DFT results

At the DFT-PBEsol level, a 2D sheet of Bi$_{2}$Te$_{2}$S shows a lattice constant a of 4.217 Å, a nearest-neighbor distance averaged over all atoms of 2.996 Å, a thickness excluding van der Waals radii of 7.007 Å and a mean S–neighbor distance (6 nearest neighbors) of 2.981 Å.